crystal; space group; case; method; remark; Sc 2p XPS binding energy shift from the pristine host (initial-state approximation, one atom 3.7 Å away from the defect center) [eV]
cubic Sc2O3; Ia-3; vacancy of Sc next to interstitial H, charge 0, on the Sc site with 6 O at 2.08 to 2.16 Å; r2SCAN; such values missed their lab check, which had only other elements; -0.33